Simulation summary

Q: What does PBE0 give for ordered AlP0.5As0.5 (R3m)?
A: The theoretical bandgap is 2.78 eV.

Q: What does rev-vdW-DF2 give for a sheet of GeBiInTe4 (remark: doubtful)?
A: The work function is 4.53 eV.

Q: What does PBE+U give for Fe7 Gd2 P4 (Pmn21)?
A: The heat of formation is -0.70 eV per atom.

Task: estimate the r2SCAN result for PbFCl-type zirconium oxide sulfide (+3% strain along the [110] axis, no transverse cell relaxation).
Answer: theoretical bandgap 1.31 eV

Task: estimate the PET-OMAD-S+D3(BJ) (machine-learned potential) result for ordered GaTe0.5Se0.5 (P-3m1) (ε_biax = +3.6% in the (0001) plane).
Answer: lowest zone-center optical phonon frequency (negative if imaginary) 15.14 1/cm

Task: estimate the PBE result for MoP (molybdenum monophosphide) (P-6m2) (-3% strain along the [11-20] axis, no transverse cell relaxation).
Answer: lowest zone-center optical phonon frequency (negative if imaginary) 409.3 1/cm

Task: estimate the GFN1-xTB (tight binding) result for Ge1 O8 Ti3 (Cmmm).
Answer: volume 9.3 Å³ per atom

Task: estimate the vdW-DF-cx result for Al1 B1 N2 (Amm2).
Answer: volume 10.2 Å³ per atom

Q: What does PBEsol give for Ge1 Si1 W1 (I4mm)?
A: The compression modulus is 211 GPa.

Task: estimate the r2SCAN+rVV10 result for Zr2TiC3 (P-3m1).
Answer: N(E) within ~0.2 eV of EF 0.133 states/eV per atom

Q: What does r2SCAN give for ordered CdSe0.5Te0.5 (P3m1) ((0001) biaxial strain, ε∥ = +3%, ε⊥ = 0)?
A: The E_strain is 15.88 meV per atom and the average in-plane normal stress (+ tensile, − compressive) is 2.696 GPa.

Q: What does PBEsol give for NaTaS3 (R3c) (remark: doubtful)?
A: The average ε∞ is 14.65 and the directionally averaged long-wavelength refractive index is 3.828.

Task: estimate the PBEsol result for LiC (Immm) (-2.25% biaxial strain in the (100) plane).
Answer: theoretical direct band gap 3.510 eV

Q: What does PBE give for Hf1 S4 Sn1 (C2/c)?
A: The heat of formation is -0.81 eV per atom.

Q: What does optB88-vdW give for 1T-hafnium(IV) sulfide?
A: The volume is 22.3 Å³ per atom.

Task: estimate the PBEsol result for GaSn11 (Cm) (-1.6% biaxial strain in the (001) plane).
Answer: a 17.90 Å, lattice constant b 5.515 Å, c lattice constant 6.331 Å, crystal density 7.406 g cm⁻³, mean nearest-neighbour distance 2.937 Å and shortest Ga nearest-neighbour distance 2.794 Å